Calculated properties

crystal	space group	case	method	result
Ru2Co2NiSi10	Cm	+1% biaxial strain in the (001) plane	PBEsol	unit cell dimension a 11.91 angstrom; b-axis lattice constant 5.852 angstrom; length of lattice vector c 8.310 angstrom; mass per unit volume 5.381 g/cm3; mean nearest-neighbour (NN) spacing 2.324 angstrom; min. Co–1NN distance 2.298 angstrom
IrCuAl3	P3m1	-2.4% biaxial strain in the (10-10) plane	PBE	length of lattice vector c 4.956 angstrom; mass per unit volume 7.365 g/cm3; mean nearest-neighbour (NN) spacing 2.452 angstrom; min. Cu–1NN distance 2.435 angstrom; longest Cu bond length in the first coordination shell 2.886 angstrom; strain perpendicular to the (10-10) plane 1.784 %